First-principles data

formula & symmetry & system & functional & remark & result & measured \\
\hline
monoclinic Al1 Cu2 In1 O4 & P2/m, no. 10 & - & DFT (PBE) & - & average volume per atom 12.3 Å3/atom & - \\
MoNi & P4/mmm & - & DFT (PBE) & - & unit-cell edge length a 2.634 Å; lattice parameter c 3.804 Å; theoretical density 9.728 g/cc; average nearest-neighbor distance 2.634 Å & - \\
orthorhombic Au1 Co1 Nb1 Y1 & Amm2, no. 38 & - & AM05 & doubtful: it includes the strain energy of another functional's geometry & E_f -0.14 eV per atom & - \\
tetragonal Cu1 K1 N2 V1 & P-4m2, no. 115 & -1.5% isotropic strain within the (001) plane & DFT (PBEsol) & - & unit-cell edge length a 3.438 Å; lattice parameter c 6.185 Å; theoretical density 4.124 g/cc; average nearest-neighbor distance 2.121 Å; shortest bond length from N to its first coordination sphere 1.965 Å; longest N bond length in the first coordination shell 1.965 Å & - \\
orthorhombic Te & Cmmm, no. 65 & - & DFT (PBEsol) & - & theoretical bandgap energy 0.00 eV & Te (hexagonal, P3121): band gap = 0.33 eV \\
rhombohedral Ni1 Rh1 & R-3m, no. 166 & - & DFT (PBEsol) & doubtful & magnetic moment per atom 0.55 Bohr magnetons per atom & - \\
tetragonal Cs3 Nb1 O8 & I-42m, no. 121 & at the lattice parameters of Rb3NbO8 & WC & - & theoretical direct band gap 3.097 eV & - \\
24R-SiC & - & -1.5% (0001) biaxial strain, out-of-plane dimension fixed & Vashishta (force field) & - & strain energy 8.307 meV/atom; average in-plane stress (σxx + σyy)/2 (tensile > 0) -8.960 GPa & - \\
Na2MnP2O7 & Imma & - & PBE+U & - & average volume per atom 15.8 Å3/atom & - \\
tetragonal ordered CoGe0.4Si0.6 & P4/mmm, no. 123 & - & DFT (PBEsol) & - & mean density of states in a window of roughly ±0.2 eV centred on EF 0.626 states/eV per atom; spin polarisation in the vicinity of the Fermi level -25.57 %; highest spin moment of any atom 0.560 μB & - \\
trigonal Al1 In5 Ni3 & P3m1, no. 156 & - & MACE-MPA-0 (machine-learned potential) & - & elastic stiffness coefficient c44 34.59 GPa & - \\
orthorhombic Cl1 Cs1 I2 Sn1 & Pmmm, no. 47 & uniaxially strained by -1.5% along [010] & HSE06 hybrid DFT & - & theoretical bandgap energy 2.32 eV & - \\
ordered Sb2Se2.5S0.5 & - & free-standing 2D crystal, uniaxial strain of +0.8% in the sheet plane, transverse to the shortest primitive vector & DFT (PBEsol) & - & theoretical direct band gap 1.104 eV & - \\
orthorhombic Mn1 Si2 W1 & Amm2, no. 38 & - & DFT (PBEsol) & - & average volume per atom 12.9 Å3/atom & - \\
tetragonal Ga1 Na1 Se2 & I4/mcm, no. 140 & - & DFT (PBEsol) & - & incompressibility 31 GPa & - \\
orthorhombic Bi1 Cu2 Sn1 & Pmmn, no. 59 & - & PET-OMat-S (machine-learned potential) & - & average volume per atom 21.5 Å3/atom & - \\
trigonal Cr1 Mo1 N2 & P-3m1, no. 164 & - & DFT-LDA & doubtful & mean density of states in a window of roughly ±0.2 eV centred on EF 0.679 states/eV per atom; Fermi-surface average of vF 4.348 10⁵ m/s & - \\
orthorhombic Hf1 Si4 Ti2 V1 & Pmm2, no. 25 & - & DFT (PBEsol) & doubtful: it includes the strain energy of another functional's geometry & E_f -0.51 eV per atom & - \\
monoclinic Al1 As3 Ga1 In2 Sb1 & Cm, no. 8 & - & DFT (PBEsol) & - & average volume per atom 26.9 Å3/atom & - \\
rhombohedral BiFeO3 & R3c & +2.4% biaxial strain in the (0001) plane, other dimensions held & DFT (PBEsol) & - & magnetic moment per atom 0.00 Bohr magnetons per atom & BiFeO3 (perovskite): saturation moment per atom = 0.01 μB (in a saturating field, 5 K, weak ferromagnetism of canted antiferromagnet, epitaxial film, SQUID magnetometry) \\
Ga1 In1 S1 Se1 & - & free-standing 2D crystal, biaxial strain ε∥ = -1.5% & DFT (PBE) & - & min. optical phonon freq. at Γ (imag. as negative) 50.87 cm^-1 & - \\
monoclinic Hf1 O8 Si3 & C2, no. 5 & - & HSE06@PBE & - & theoretical direct band gap 6.826 eV & - \\
orthorhombic Cd1 Hg2 Te3 & Imm2, no. 44 & -1.2% isotropic strain within the (001) plane & MACE-MPA-0 (machine-learned potential) & - & average volume per atom 36.6 Å3/atom & - \\
WSeS & P-6m2 & -1.5% uniaxial strain along [11-20] & PBE+D3(BJ) & - & average volume per atom 18.4 Å3/atom & - \\
trigonal Al3 B3 N5 P1 & P3m1, no. 156 & - & DFT (PBEsol) & - & mean density of states in a window of roughly ±0.4 eV centred on EF 0.065 states/eV per atom & - \\
monoclinic Ge4 S1 Se2 Te1 & Pm, no. 6 & -1.5% (001) biaxial strain, out-of-plane dimension fixed & rVV10 & - & harmonic mean of the directional hole effective masses 0.863 m_0; strain energy 3.421 meV/atom; average in-plane stress (σxx + σyy)/2 (tensile > 0) -1.472 GPa & - \\
θ-TaN & P-6m2, no. 187 & +2.4% (0001) biaxial strain, out-of-plane dimension fixed & DFT (PBE) & - & min. optical phonon freq. at Γ (imag. as negative) 475.6 cm^-1 & - \\
tetragonal Co1 Mg1 O2 & P4/mmm, no. 123 & - & DFT (PBEsol) & - & theoretical density 4.970 g/cc; average nearest-neighbor distance 1.964 Å; unit-cell edge length a 3.688 Å; lattice parameter c 2.830 Å; mean Co-site bond distance (CN = 4) 1.844 Å & - \\
rhombohedral Al1 Co1 & R-3m, no. 166 & ordered, space group C2/m & MACE-MPA-0 (machine-learned potential) & - & average volume per atom 12.2 Å3/atom & - \\
Ir2Ni6GeSi7 & Pm & +1% biaxial strain in the (001) plane & LAK & - & mean density of states in a window of roughly ±0.4 eV centred on EF 0.250 states/eV per atom & - \\
rhombohedral ordered Sn0.25Si0.75 & R-3m, no. 166 & - & GFN1-xTB (tight binding) & - & incompressibility 82 GPa & - \\
cubic Br6 Cs1 Rb1 Sn1 & F-43m, no. 216 & - & HSE06 hybrid DFT & - & theoretical bandgap energy 2.44 eV & - \\